Relaxed structures from a DFT study of these cases:
- an O vacancy with added 2 F near the interface of amorphous ZrO2 on amorphous Al2O3
- an O vacancy near the interface of amorphous ZrO2 on amorphous Al2O3

They can include metastable forms and reference structures, such as a clean host or a free molecule. Learned potentials proposed many of the starting structures, and made any amorphous part.

A periodic cell (Al52F2O157Zr40), relaxed in r2SCAN:
251
Lattice="11 0 0 0 11 0 0 0 23.5601" pbc="T T T"
O 0.698 4.5 0.136
Al 3.268 7.127 0.106
Zr 0.017 6.553 0.158
Zr 4.615 2.215 0.403
Zr 1.108 9.457 0.373
O 9.597 3.089 0.516
O 7.054 7.249 0.505
O 2.313 0.136 0.575
O 3.713 5.398 0.565
Zr 8.128 1.765 0.82
O 10.081 8.274 1.04
Zr 8.026 8.908 1.071
Zr 4.476 9.96 1.075
O 1.65 7.552 1.283
O 4.369 7.754 1.441
O 8.605 10.907 1.396
O 7.442 4.98 1.572
O 0.842 1.924 1.653
O 6.306 9.807 1.787
Zr 5.363 5.76 1.858
O 4.333 1.03 1.985
O 5.004 3.623 1.977
Zr 0.012 3.79 2.142
O 10.229 5.848 2.105
O 0.734 9.833 2.373
O 6.965 1.567 2.575
Zr 2.081 0.581 2.754
O 3.322 9.833 2.766
Zr 10.658 8.057 3.037
O 1.616 4.259 3.112
O 8.502 8.914 3.116
Zr 3.009 7.887 3.312
Zr 8.31 5.328 3.372
O 3.957 6.094 3.376
O 6.656 6.68 3.365
O 9.514 3.587 3.546
Zr 7.446 10.75 3.495
Zr 5.205 2.328 3.55
O 1.263 7.089 3.894
O 9.134 0.726 4.117
O 3.304 1.573 4.103
O 6.972 3.886 4.161
O 9.409 6.941 4.374
O 6.032 9.487 4.445
O 1.009 0.744 4.476
Zr 2.718 4.909 4.61
O 4.459 3.849 4.653
Zr 7.476 7.916 4.866
Zr 8.401 2.476 4.982
O 10.884 8.952 4.952
O 6.564 1.359 5.112
O 3.449 8.235 5.3
Zr 10.428 10.832 5.49
O 8.43 9.741 5.591
O 7.553 5.953 5.667
O 1.934 3.351 5.762
Zr 5.894 4.682 5.921
Zr 2.4 1.343 5.976
Zr 10.902 7.126 6.039
O 1.602 5.889 6.076
O 4.238 0.381 6.205
O 10.011 1.931 6.235
Zr 4.833 9.426 6.157
O 10.199 5.136 6.254
O 4.175 5.8 6.397
O 7.678 3.446 6.652
O 6.562 8.294 6.675
O 1.381 10.79 6.756
O 4.928 3.203 7.105
Zr 0.715 4.113 7.207
Zr 5.855 1.419 7.383
O 1.132 8.083 7.389
Zr 8.495 5.241 7.529
Zr 2.929 6.931 7.475
O 9.98 10.428 7.531
O 9.401 7.32 7.607
Zr 7.871 9.712 7.57
O 7.868 0.817 7.704
O 1.216 2.201 7.922
O 6.428 5.286 7.932
O 5.867 10.365 7.894
O 3.799 8.723 8
Zr 9.698 1.61 8.271
O 9.924 3.762 8.377
Zr 0.773 9.836 8.445
O 1.443 5.58 8.451
O 3.92 0.997 8.728
Zr 5.071 4.205 8.95
O 6.165 2.427 9.202
O 3.126 3.625 9.304
O 4.05 6.07 9.394
O 8.446 9.301 9.493
Zr 4.331 10.112 9.514
O 10.977 0.606 9.581
O 8.598 5.632 9.558
Zr 2.242 1.787 9.69
O 2.219 10.411 9.813
Zr 9.492 7.459 9.931
O 0.147 8.654 10.048
O 9.011 2.173 10.139
O 5.831 8.53 10.126
Zr 2.085 5.325 10.3
O 0.708 3.764 10.46
Zr 9.604 4.083 10.618
O 2.324 7.332 10.568
O 5.886 10.996 10.61
O 5.526 4.091 11.034
Zr 4.548 7.343 11
Zr 5.696 1.925 11.124
O 10.638 6.095 11.138
Zr 7.347 9.685 11.19
O 3.78 1.589 11.373
O 3.736 9.177 11.437
Zr 10.236 0.952 11.514
O 1.382 1.527 11.65
O 8.465 7.891 11.606
Zr 1.6 9.002 11.609
F 2.749 4.021 11.759
O 8.215 0.413 11.946
O 8.206 4.453 12.135
O 6.17 6.592 12.175
O 10.315 2.846 12.276
Al 1.084 3.309 12.278
Al 6.492 4.847 12.259
O 10.978 10.157 12.306
F 3.416 6.196 12.475
Al 2.777 1.254 12.868
Al 10.81 6.303 12.907
O 6.477 2.181 12.97
Al 7.549 7.378 13.116
O 1.141 7.514 13.126
O 0.793 4.856 13.25
O 6.968 9.141 13.155
O 2.124 10.541 13.411
Al 8.113 1.387 13.536
O 2.106 2.747 13.705
O 9.108 6.324 13.68
O 4.287 0.669 13.788
O 9.847 0.814 13.826
O 6.581 4.687 14.036
Al 2.661 6.736 13.992
Al 8.378 4.59 14.125
Al 0.325 10.712 14.099
O 3.513 8.283 14.258
Al 5.626 1.575 14.428
O 8.644 2.869 14.45
Al 3.592 10.094 14.458
O 7.037 0.501 14.722
O 4.343 5.94 14.76
Al 6.862 9.727 14.835
Al 1.505 4.076 14.87
O 6.768 7.358 14.902
Al 10.217 2.152 15.106
O 0.777 1.148 15.239
Al 4.908 7.604 15.249
Al 5.384 4.676 15.326
O 1.901 5.845 15.345
O 10.784 9.625 15.379
O 10.812 3.855 15.512
O 5.207 9.549 15.467
O 5.201 2.873 15.564
O 8.214 9.195 15.839
O 8.39 5.234 15.97
O 3.084 10.858 15.97
Al 8.184 7.322 16.095
O 2.368 3.228 16.232
Al 2.171 1.367 16.263
O 9.96 7.088 16.394
O 9.53 1.237 16.469
Al 10.206 5.194 16.626
Al 9.3 10.435 16.552
Al 0.038 8.465 16.682
O 4.343 7.441 16.915
O 5.823 4.909 17.088
Al 2.183 6.237 17.073
Al 4.363 10.332 17.19
Al 5.462 2.46 17.337
O 5.274 0.788 17.426
O 1.603 7.926 17.354
Al 7.618 4.668 17.515
O 7.206 2.867 17.556
O 0.65 5.51 17.602
O 7.352 7.173 17.694
Al 8.451 1.656 17.759
O 10.345 9.715 17.81
O 8.014 10.964 17.849
O 2.458 1.558 17.976
Al 2.498 3.397 18.016
O 9.516 4.358 18.105
O 3.154 5.212 18.146
Al 5.626 7.67 18.056
O 5.55 9.395 18.25
O 2.977 10.08 18.396
O 4.366 3.189 18.614
Al 4.879 5.01 18.664
Al 2.135 8.666 18.879
Al 6.924 10.212 18.956
O 1.115 3.551 19.173
O 9.094 2.047 19.327
Al 0.086 5.058 19.267
O 7.573 5.114 19.266
O 5.316 6.606 19.402
Al 10.673 10.376 19.422
Al 2.663 0.502 19.463
Al 7.997 6.928 19.479
O 9.732 6.814 19.671
O 7.664 8.8 19.738
O 0.834 0.623 19.761
Al 8.762 3.821 19.774
O 0.665 8.98 19.832
O 1.101 6.226 20.205
O 3.029 7.912 20.173
O 6.682 0.409 20.303
Al 0.964 2.295 20.403
O 2.717 1.993 20.498
O 5.317 4.433 20.473
Al 3.947 3.208 20.59
Al 10.997 7.552 20.605
O 9.423 10.77 20.573
Al 8.24 1.271 20.728
O 10.191 4.235 20.749
O 3.718 10.62 20.777
Al 2.674 6.303 21.018
O 7.792 3.029 21.06
Al 5.69 6.072 21.206
O 7.267 6.912 21.227
O 2.957 4.52 21.357
Al 7.228 8.653 21.443
Al 3.94 8.861 21.399
Al 5.25 0.26 21.454
O 5.03 2.209 21.61
O 5.643 9.337 21.696
Al 6.343 3.45 21.862
O 4.296 6.945 21.958
O 0.406 2.407 22.101
O 0.05 8.076 22.305
Al 9.506 10.61 22.327
O 8.452 1.001 22.492
Al 10.302 3.846 22.552
O 6.321 5.052 22.634
O 8.383 9.276 22.607
O 1.93 6.348 22.675
O 9.386 5.504 22.944
Al 2.464 4.536 23.121
O 3.097 8.914 23.061
O 0.05 10.954 23.06
O 5.09 0.313 23.233
O 2.732 2.761 23.439
Al 1.241 1.515 23.481
O 6.565 2.67 23.507
Al 7.714 5.719 23.496

A periodic cell (Al52F2O157Zr40), relaxed in r2SCAN:
251
Lattice="11 0 0 0 11 0 0 0 23.5601" pbc="T T T"
O 0.692 4.5 0.131
Al 3.265 7.127 0.104
Zr 0.012 6.55 0.163
Zr 4.617 2.225 0.415
Zr 1.102 9.455 0.373
O 9.596 3.089 0.512
O 7.064 7.25 0.489
O 2.303 0.135 0.574
O 3.717 5.398 0.557
Zr 8.123 1.769 0.814
O 10.078 8.275 1.047
Zr 8.02 8.909 1.081
Zr 4.473 9.967 1.065
O 1.65 7.55 1.277
O 4.367 7.755 1.438
O 8.603 10.915 1.394
O 7.427 4.98 1.585
O 0.835 1.929 1.658
O 6.301 9.812 1.786
Zr 5.353 5.764 1.861
O 4.335 1.032 1.983
O 4.988 3.633 2.001
Zr 10.994 3.797 2.146
O 10.215 5.856 2.11
O 0.728 9.824 2.375
O 6.957 1.585 2.556
O 3.312 9.835 2.745
Zr 2.06 0.572 2.757
O 1.629 4.321 3.026
Zr 10.648 8.057 3.045
O 8.495 8.94 3.129
O 6.655 6.717 3.343
Zr 3.009 7.898 3.308
Zr 8.282 5.339 3.399
O 3.961 6.097 3.38
Zr 7.426 10.779 3.493
Zr 5.189 2.324 3.571
O 9.492 3.599 3.566
O 1.263 7.095 3.904
O 3.3 1.528 4.106
O 9.114 0.744 4.153
O 6.93 3.896 4.195
O 9.393 6.957 4.382
O 0.98 0.726 4.47
O 6.017 9.53 4.454
Zr 2.687 4.924 4.584
O 4.388 3.793 4.727
Zr 7.449 7.938 4.866
Zr 8.361 2.489 5
O 10.876 8.961 4.968
O 6.543 1.368 5.073
O 3.435 8.317 5.275
Zr 10.408 10.838 5.512
O 1.766 3.348 5.595
O 7.517 5.958 5.643
O 8.419 9.743 5.623
Zr 2.358 1.39 5.972
Zr 5.826 4.692 5.97
O 1.576 5.874 6.093
Zr 10.88 7.148 6.054
O 10.157 5.161 6.248
Zr 4.807 9.491 6.168
O 4.195 0.462 6.312
O 10.042 1.958 6.276
O 4.152 5.875 6.294
O 7.701 3.432 6.695
O 6.519 8.317 6.671
O 1.33 10.847 6.781
Zr 0.685 4.09 7.14
O 4.898 3.297 7.283
O 1.118 8.092 7.409
Zr 8.473 5.253 7.494
Zr 2.931 6.942 7.466
Zr 5.756 1.475 7.563
O 9.362 7.375 7.591
Zr 7.833 9.704 7.585
O 9.943 10.455 7.572
O 7.787 0.825 7.724
O 1.575 2.329 7.904
O 6.427 5.317 7.879
O 5.837 10.367 7.93
O 3.762 8.755 7.984
Zr 9.583 1.606 8.266
O 10.004 3.713 8.405
O 1.404 5.531 8.467
Zr 0.767 9.863 8.455
O 4.032 1.053 8.892
Zr 5.179 4.328 9.174
O 3.934 6.115 9.267
O 6.215 2.52 9.357
O 0.032 0.73 9.535
O 8.699 5.615 9.491
O 8.445 9.323 9.52
Zr 4.334 10.098 9.554
O 3.225 3.675 9.726
Zr 2.248 1.804 9.789
O 2.215 10.437 9.822
Zr 9.484 7.464 9.921
O 8.976 2.168 10.142
O 5.813 8.529 10.098
O 0.148 8.657 10.051
Zr 2.061 5.341 10.282
F 6.254 5.816 10.31
O 0.841 3.704 10.617
Zr 9.584 4.075 10.608
O 2.349 7.325 10.638
O 5.878 10.973 10.68
Zr 4.596 7.303 10.978
O 10.656 6.069 11.115
Zr 5.605 1.915 11.227
Zr 7.332 9.665 11.215
O 3.676 1.512 11.439
O 5.278 3.945 11.354
O 3.76 9.163 11.434
Zr 10.202 0.898 11.486
O 8.384 7.802 11.574
Zr 1.625 8.989 11.626
O 1.279 1.47 11.783
O 8.239 0.369 11.956
O 8.142 4.504 12.032
Al 6.426 4.995 12.158
O 10.184 2.809 12.281
O 10.95 10.113 12.301
Al 0.905 3.222 12.369
F 3.253 5.827 12.378
O 5.99 6.74 12.453
Al 2.736 1.241 12.935
Al 10.802 6.291 12.888
O 6.48 2.053 13.021
O 1.153 7.47 13.117
O 0.737 4.815 13.232
Al 7.538 7.394 13.172
O 7.073 9.168 13.208
O 2.123 10.475 13.389
O 2.244 2.922 13.548
Al 8.109 1.344 13.558
O 9.107 6.305 13.66
O 4.234 0.675 13.877
O 9.834 0.782 13.852
Al 2.699 6.649 13.922
O 6.591 4.704 13.968
Al 8.353 4.579 14.078
Al 0.319 10.689 14.063
O 3.539 8.217 14.16
O 8.647 2.864 14.443
Al 3.58 10.031 14.442
Al 5.63 1.514 14.508
O 4.343 5.911 14.712
O 7.071 0.473 14.801
Al 1.542 4.072 14.862
Al 6.885 9.704 14.888
O 6.79 7.369 14.954
O 0.866 1.206 15.074
Al 10.226 2.149 15.089
Al 4.92 7.572 15.198
Al 5.417 4.669 15.273
O 1.921 5.82 15.312
O 5.19 9.518 15.424
O 10.813 9.656 15.4
O 5.232 2.894 15.541
O 10.845 3.832 15.501
O 8.245 9.181 15.883
O 8.406 5.227 15.957
O 3.001 10.732 15.967
Al 8.208 7.314 16.124
Al 2.186 1.307 16.241
O 2.395 3.17 16.188
O 9.986 7.081 16.382
O 9.626 1.239 16.495
Al 10.218 5.178 16.604
Al 9.329 10.438 16.558
Al 0.054 8.464 16.684
O 4.352 7.437 16.875
Al 2.199 6.227 17.043
O 5.842 4.91 17.059
O 5.226 0.789 17.228
Al 4.348 10.294 17.156
Al 5.476 2.457 17.3
O 1.618 7.914 17.35
O 7.223 2.85 17.54
Al 7.629 4.656 17.499
O 0.667 5.495 17.574
O 7.366 7.169 17.707
Al 8.498 1.671 17.751
O 10.357 9.705 17.821
O 8.029 10.987 17.834
O 2.448 1.521 17.953
Al 2.513 3.364 17.981
Al 5.631 7.665 18.029
O 9.532 4.344 18.089
O 3.169 5.18 18.096
O 5.584 9.405 18.206
O 3.003 10.061 18.41
O 4.382 3.162 18.585
Al 4.889 4.997 18.633
Al 2.141 8.653 18.88
Al 6.961 10.199 18.945
O 1.129 3.535 19.145
Al 0.108 5.045 19.245
O 9.114 2.05 19.33
O 7.585 5.103 19.25
O 5.306 6.6 19.373
Al 10.681 10.364 19.435
Al 2.664 0.488 19.464
Al 8.007 6.92 19.474
O 9.743 6.803 19.66
O 7.69 8.802 19.739
O 0.84 0.614 19.766
Al 8.776 3.823 19.77
O 0.675 8.969 19.838
O 1.119 6.219 20.183
O 3.037 7.907 20.174
O 6.68 0.414 20.273
Al 0.968 2.294 20.394
O 5.316 4.431 20.448
O 2.724 1.993 20.474
Al 3.952 3.208 20.581
Al 0.005 7.535 20.602
O 9.424 10.77 20.575
Al 8.24 1.272 20.718
O 10.213 4.232 20.738
O 3.72 10.621 20.78
Al 2.683 6.299 21.019
O 7.799 3.032 21.053
Al 5.689 6.069 21.187
O 7.261 6.912 21.2
Al 5.256 0.264 21.447
O 2.961 4.514 21.356
Al 7.234 8.648 21.442
Al 3.945 8.861 21.398
O 5.037 2.209 21.597
O 5.65 9.341 21.685
Al 6.347 3.449 21.853
O 4.303 6.942 21.952
O 0.411 2.403 22.096
O 0.042 8.062 22.302
Al 9.495 10.613 22.331
O 8.433 0.999 22.484
Al 10.307 3.846 22.547
O 6.328 5.053 22.615
O 8.38 9.275 22.612
O 1.93 6.345 22.669
O 9.381 5.497 22.941
Al 2.462 4.534 23.122
O 3.097 8.914 23.055
O 0.04 10.951 23.064
O 5.09 0.322 23.227
O 2.733 2.759 23.439
Al 1.239 1.518 23.486
O 6.56 2.684 23.504
Al 7.712 5.707 23.506

A periodic cell (Al52F2O157Zr40, charge +1, net moment 1 μB), relaxed in r2SCAN:
251
Lattice="11 0 0 0 11 0 0 0 23.5601" pbc="T T T"
O 0.679 4.5 0.148
Al 3.292 7.123 0.093
Zr 0.001 6.547 0.192
Zr 4.598 2.246 0.427
Zr 1.075 9.456 0.373
O 9.574 3.095 0.529
O 2.282 0.138 0.573
O 3.725 5.395 0.56
O 7.03 7.211 0.562
Zr 8.1 1.774 0.812
O 10.035 8.278 1.042
Zr 7.988 8.902 1.028
Zr 4.447 9.982 1.067
O 1.598 7.558 1.335
O 4.344 7.765 1.444
O 8.569 10.916 1.403
O 7.423 4.953 1.604
O 0.815 1.928 1.655
O 6.28 9.807 1.762
Zr 5.357 5.782 1.88
O 4.309 1.046 1.994
O 4.986 3.646 2.01
O 10.184 5.844 2.119
Zr 10.982 3.782 2.155
O 0.701 9.842 2.374
O 6.938 1.584 2.581
Zr 2.056 0.588 2.752
O 3.291 9.845 2.753
O 1.62 4.312 3.032
Zr 10.617 8.084 3.03
O 8.47 8.921 3.096
Zr 2.955 7.904 3.288
Zr 8.302 5.338 3.394
O 3.926 6.125 3.376
O 6.629 6.683 3.385
Zr 7.428 10.757 3.451
Zr 5.179 2.345 3.576
O 9.495 3.599 3.586
O 1.207 7.084 3.954
O 9.084 0.752 4.149
O 3.281 1.584 4.105
O 6.946 3.902 4.2
O 9.39 6.971 4.385
O 6.016 9.545 4.437
O 0.965 0.765 4.455
Zr 2.679 4.931 4.57
O 4.411 3.863 4.697
Zr 7.453 7.932 4.856
O 10.877 8.988 4.946
Zr 8.354 2.494 5.009
O 6.493 1.426 5.152
O 3.419 8.31 5.249
Zr 10.397 10.855 5.487
O 1.781 3.381 5.631
O 8.423 9.729 5.593
O 7.553 5.962 5.668
Zr 5.863 4.718 5.947
Zr 2.343 1.411 5.958
Zr 10.954 7.144 5.991
O 1.636 5.889 6.119
Zr 4.791 9.472 6.126
O 4.162 0.433 6.281
O 10.027 1.962 6.27
O 10.22 5.178 6.272
O 4.207 5.887 6.386
O 6.513 8.31 6.648
O 7.715 3.466 6.703
O 1.317 10.857 6.746
O 4.886 3.288 7.192
Zr 0.751 4.147 7.203
Zr 5.771 1.448 7.428
O 1.128 8.096 7.392
Zr 8.506 5.268 7.506
Zr 2.961 6.934 7.519
Zr 7.827 9.71 7.545
O 9.931 10.462 7.548
O 9.387 7.333 7.623
O 7.797 0.823 7.666
O 1.556 2.327 7.906
O 6.441 5.353 7.928
O 5.84 10.362 7.898
O 3.763 8.764 7.977
Zr 9.571 1.628 8.247
O 10.022 3.76 8.425
Zr 0.746 9.873 8.393
O 1.542 5.565 8.516
O 4.013 1.027 8.879
Zr 5.13 4.309 9.018
O 6.197 2.475 9.198
O 4.034 6.183 9.424
O 10.998 0.737 9.522
O 8.572 5.604 9.544
O 8.421 9.283 9.467
Zr 4.343 10.075 9.513
O 3.257 3.662 9.664
Zr 2.261 1.808 9.763
Zr 9.499 7.446 9.843
O 2.184 10.439 9.787
O 0.151 8.663 10.004
O 8.941 2.191 10.131
O 5.766 8.474 10.246
Zr 2.15 5.313 10.39
O 0.9 3.685 10.594
Zr 9.578 4.087 10.597
O 5.909 10.98 10.624
O 2.312 7.314 10.864
O 5.624 4.061 11.039
O 10.649 6.017 11.031
Zr 5.65 1.913 11.07
Zr 4.441 7.372 11.25
Zr 7.338 9.629 11.167
O 3.722 1.651 11.429
O 3.7 9.294 11.412
Zr 10.193 0.933 11.468
O 8.479 7.807 11.538
Zr 1.574 9.113 11.524
O 1.307 1.458 11.769
O 8.242 0.361 11.945
F 3.549 5.484 12.025
O 8.207 4.473 12.147
O 10.216 2.852 12.253
Al 6.488 4.824 12.299
O 6.144 6.562 12.296
O 10.94 10.167 12.284
Al 0.936 3.234 12.351
Al 10.731 6.268 12.789
Al 2.761 1.254 12.894
O 6.484 2.118 12.935
Al 7.618 7.335 13.078
O 0.862 7.603 13.069
O 7.095 9.092 13.135
O 0.815 4.885 13.168
O 2.134 10.459 13.422
Al 8.13 1.362 13.521
O 2.258 2.923 13.543
O 9.115 6.283 13.653
O 4.27 0.662 13.772
O 9.874 0.861 13.801
O 3.671 8.026 13.812
O 6.579 4.554 14.073
Al 8.409 4.566 14.134
Al 0.295 10.713 14.059
Al 2.131 7.244 14.209
Al 5.657 1.498 14.387
Al 3.657 10.043 14.391
O 8.644 2.847 14.476
O 7.056 0.44 14.708
O 4.549 5.681 14.716
Al 1.62 4.14 14.81
O 6.846 7.275 14.849
Al 6.9 9.661 14.796
Al 4.998 7.485 15.006
O 0.898 1.198 15.092
Al 10.258 2.162 15.093
O 5.193 9.379 15.182
O 2.098 5.869 15.316
O 10.889 3.88 15.422
F 1.683 8.481 15.352
O 10.618 9.756 15.374
Al 5.521 4.418 15.46
O 5.284 2.652 15.696
O 8.163 9.161 15.909
O 8.446 5.208 15.957
O 3.216 10.867 15.957
Al 8.255 7.309 16.071
Al 2.23 1.371 16.216
O 2.439 3.22 16.172
O 10.06 7.101 16.308
O 9.658 1.252 16.493
Al 10.266 5.203 16.582
Al 0.187 8.51 16.579
Al 9.32 10.414 16.563
O 4.326 7.232 16.658
O 5.876 4.845 17.139
Al 2.28 6.244 17.114
Al 4.226 10.362 17.349
Al 5.564 2.317 17.495
O 0.737 5.43 17.527
O 7.28 2.85 17.606
Al 7.684 4.708 17.554
O 7.361 7.063 17.627
O 1.569 7.815 17.592
O 8.043 0.008 17.824
O 5.385 0.629 17.783
Al 8.576 1.679 17.775
O 10.424 9.702 17.794
O 2.522 1.534 17.935
Al 5.596 7.531 17.882
Al 2.532 3.381 17.985
O 5.452 9.251 18.037
O 9.557 4.411 18.106
O 3.208 5.148 18.152
O 2.849 10.076 18.444
O 4.414 3.123 18.642
Al 4.919 4.938 18.709
Al 6.725 10.326 18.766
Al 2.041 8.662 19.016
O 1.132 3.526 19.127
Al 0.131 5.034 19.215
O 7.585 5.12 19.304
O 5.293 6.591 19.319
O 9.162 2.068 19.362
Al 7.941 6.993 19.448
Al 10.637 10.377 19.418
Al 2.597 0.525 19.503
O 7.505 8.882 19.59
O 0.781 0.662 19.727
O 9.666 6.908 19.669
Al 8.775 3.839 19.808
O 0.615 9.029 19.971
O 1.066 6.242 20.194
O 3.01 7.918 20.234
O 6.641 0.415 20.281
Al 0.894 2.324 20.402
O 2.661 2.012 20.51
O 5.274 4.455 20.493
Al 3.902 3.215 20.629
Al 10.933 7.551 20.638
O 9.381 10.763 20.566
Al 8.212 1.256 20.706
O 10.234 4.232 20.744
O 3.691 10.639 20.77
O 7.765 3.019 21.036
Al 2.638 6.307 21.042
Al 5.694 6.109 21.196
O 7.214 7.021 21.165
Al 7.188 8.77 21.32
O 2.909 4.528 21.373
Al 3.922 8.882 21.428
Al 5.225 0.29 21.457
O 5.005 2.23 21.619
O 5.606 9.385 21.721
Al 6.332 3.465 21.856
O 4.298 6.949 21.969
O 0.375 2.402 22.115
O 0.024 8.049 22.345
Al 9.475 10.617 22.318
O 8.419 1.009 22.485
Al 10.297 3.851 22.566
O 6.373 5.08 22.587
O 8.335 9.286 22.567
O 1.921 6.358 22.705
O 9.374 5.497 22.946
Al 2.446 4.541 23.147
O 3.071 8.915 23.076
O 0.017 10.946 23.06
O 5.056 0.35 23.239
O 2.712 2.766 23.448
Al 1.221 1.518 23.484
O 6.543 2.705 23.509
Al 7.718 5.694 23.542
